Simulation summary

| Crystal | Functional | Remark | Migration barrier in the easiest direction minus the bulk's, plus the segregation energy [eV] |
|---|---|---|---|
| diffusion of the pair of substitutional Sn and a vacancy on Si sites along the (114)[1-10] symmetric tilt grain boundary in C11b MoSi2 | GGA-PBEsol | not checked against measurements; may be too low, as the bulk's cell is small | -1.51 |